Calculated properties

A neutral vacancy on the titanium sublattice in Al6MoTi in P4/mmm, #123 (32-atom supercell) was studied in r²SCAN+SOC, where its N(E) within ~0.4 eV of E_F equals 0.340 states/eV per atom.
Sn4Ir4In2Ca(0 0 1) in I-42m, #121 (d_slab = 4.8 Å) was studied in GGA-PBEsol, where its N(E) within ~0.2 eV of E_F equals 0.972 states/eV per atom.
Tin at the aluminum position (3-fold site) in Al5InSr4Ba in P-6m2, #187 (on 1 of 20 sublattice sites) was studied in r²SCAN+D3(BJ)-ATM+SOC, where its N(E) within ~0.4 eV of E_F equals 0.530 states/eV per atom.
Within GGA-PBEsol, Ga3IrLa(1 0 0) in I4mm, #107 (d_slab = 6.4 Å) is found to have a surface energy γ of 1.30 J m⁻².